First-principles data

When Na on Zn's site next to interstitial Li in wurtzite ZnO [P63mc] (charge 0) is calculated with r²SCAN, the Bader charge of Zn (one atom 4.2 Å from the defect's centre) is 1.26 e.